{"compound": "SrPt2Zn3", "space_group": "P6/mmm", "method": "PET-OMat-S (machine-learned potential)", "elastic constant C44 [GPa]": 41.34, "Poisson's ratio (Hill average)": 0.313, "longitudinal speed of sound in a polycrystal [km/s]": 3.685, "transverse speed of sound in a polycrystal [km/s]": 1.923, "elastic Debye temperature [K]": 240.3}
{"compound": "LuAl₂CNO", "space_group": "R-3m, no. 166", "method": "MACE-MPA-0+D3(BJ) (machine-learned potential)", "elastic constant C44 [GPa]": 121.7, "Poisson's ratio (Hill average)": 0.237, "longitudinal speed of sound in a polycrystal [km/s]": 7.372, "transverse speed of sound in a polycrystal [km/s]": 4.330, "elastic Debye temperature [K]": 630.5}
{"compound": "Sc3Pd2Al4", "space_group": "P-6", "method": "PET-OMAD-S (machine-learned potential)", "elastic constant C44 [GPa]": 75.87, "Poisson's ratio (Hill average)": 0.333, "longitudinal speed of sound in a polycrystal [km/s]": 5.423, "transverse speed of sound in a polycrystal [km/s]": 2.716, "elastic Debye temperature [K]": 349.0}
{"compound": "WMoRu2", "space_group": "P4/mmm", "method": "SevenNet-l3i5 (machine-learned potential)", "elastic constant C44 [GPa]": 109.5, "Poisson's ratio (Hill average)": 0.386, "longitudinal speed of sound in a polycrystal [km/s]": 5.197, "transverse speed of sound in a polycrystal [km/s]": 2.240, "elastic Debye temperature [K]": 305.7}